Computed values

| formula | space group | case | theory | calculated band gap [eV] | expt. |
|---|---|---|---|---|---|
| ZrSe2.667S0.333 | P21/m | chemically disordered alloy | HSE06 | 1.2 | - |
| CsHg3Br7 | C2/m | - | r2SCAN+rVV10 | 2.0 | - |
| Cd0.125Mg0.875GeAs2 | I-42d | chemically disordered alloy | HSE06 | 1.4 | - |
| Y0.5Ca0.5TiO3 | Pnma | chemically disordered alloy | HSE06 | 1.2 | - |
| Tl2(SeO3)3 | P21/c | - | r2SCAN+rVV10 | 2.8 | - |
| SrGd0.5Y1.5O4 | Pnma | chemically disordered alloy | HSE06 | 5.2 | - |
| monoclinic In2Ge2O7 | - | - | r2SCAN | 2.8 | band gap = 4.43 eV |
| Sr2V0.75Sn0.25O4 | I4/mmm | chemically disordered alloy | HSE06 | 2.6 | - |
| Tl2Cu(SeO4)2·6H2O Tutton's salt | - | - | r2SCAN | 1.5 | - |
| Sb2S2.25Se0.75 | Pnma | chemically disordered alloy | HSE06 | 1.7 | - |
| CaV0.875Ti0.125O3 | Pnma | chemically disordered alloy | HSE06 | 1.8 | - |
| Ta2.25Ru0.75N5 | Cmcm | random alloy | HSE06 | 1.0 | - |